Computed values

Within PBE+D3(BJ), TaSnSe4 [P2/m] is found to have a calculated band gap of 0.0 eV.